Computed values

Task: estimate the r2SCAN result for substitutional I in diamond cubic Si (Fd3̄m, No. 227) (charge +1) (remark: rough, as its electronic state depends on the k-points).
Answer: distance of the iodine atom from its nominal lattice position 0.00 Å

Task: estimate the HSE06 result for O_i point defect near the interface of a-HfO₂ on a-InGaZn₄O₇ (3.3 Å into the amorphous InGaZn4O7 from interface 1, bonded to 1 O + 2 Zn at charge 0, bonded to 1 Hf + 3 Zn at charge -2) (remark: one site in one model).
Answer: total spin magnetic moment (q = 0) 0.00 μ_B, d(O–O), shortest bond of the O atom, q = 0 1.444 Å and net atomic charge on the O atom from IAO population analysis, charge state 0 -0.73 e